Calculated properties

rock-salt LiCl (Fm-3m); SCAN; longitudinal sound velocity: 5.65 km/s; shear sound velocity: 3.38 km/s; T$_{Debye}$: 436 K [expt.: longitudinal speed of sound = 5.17 km/s (rock salt, 300 K, Hill average of single-crystal constants, ultrasonic pulse), transverse speed of sound = 3.108 km/s (rock salt, 300 K, Hill average of single-crystal constants, ultrasonic pulse), Debye temperature = 422 K]
LaTeS (P4/nmm); r2SCAN+rVV10; daylight transmittance of a 10 nm film: 61 %
interface between YRh$_5$ and AlGaN$_2$(0001); r2SCAN; areal energy density of the interface: 0.04 J m-2
TlFe2AuCl8 (P-1); r2SCAN+U+rVV10 shifted to the HSE06 gap; calculated optical absorption onset relative to E$_g$: 0.05 eV